GGA-PBEsol run on PdSeS (#29), phosphorus substitutional on sulfur, 1/8 substitution finished: unit cell dimension a = 6.884 Å, lattice parameter b = 5.760 Å, unit cell dimension c = 5.700 Å, mean distance between the dopant and its 3 nearest neighbours = 2.332 Å, per-atom volume change ΔV/V0 = -6.581 %
PW91 run on RuNi (#166) finished: theoretical band gap = 0.00 eV
GGA-PBE run on MgLa6In (Cm) finished: heat of formation = -0.14 eV atom⁻¹
GGA-PBE run on Na2CdSi (#216), (110) face, 7.4 Å thick finished: workfunction = 2.60 eV